Computed values

Formula  Space group  Case  experimental value  Method  Remark  Calculated smallest valence-to-conduction band gap at the same k-point [eV]
(010) BGa2P3 surface  Cm  10.9 Å film  -  DFT-PBEsol  -  0.793
Ba3ZnN2O  P4/mmm  (110) surface, 14.4 Å film  -  HISS  -  1.567
(100) AgAsIn2Se2 surface  I-4m2  10.7 Å film  -  hybrid DFT (HSE06)  -  0.193
arsenic trioxide  C2  sheet, 3 layers  bulk As2O3 (monoclinic, P21/c): band gap 4.0 eV  rVV10  -  3.823
(010) AlBInP3 surface  Imm2  9.2 Å film  -  HSEsol  doubtful: the gap is so narrow that the bands may be crossed or inverted  0.997
(110) potassium fluoride surface  Pm-3m  11.2 Å film  bulk KF (rocksalt, Fm-3m): band gap 10.7 eV  hybrid DFT (HSE06)  -  6.239
Ge3NiPt2Ti3  Imm2  -  -  vdW-DF3-opt1  -  0.883
Li2Se4SnSr  I-42m  -  -  HISS+SOC  -  3.009
Ca2LaO6Ta  C2/m  -  -  hybrid DFT (HSE06)  -  5.171
BeAg2SnTe4  I-42m  (100) surface, 9.1 Å film  -  hybrid DFT (HSE06)  -  1.035
(100) Na2PdSe2 surface  Cmc21  3.7 Å film  -  hybrid DFT (HSE06)  -  2.059
(001) CdGeK2Se4 surface  I-42m  6.8 Å film  -  hybrid DFT (HSE06)  -  1.142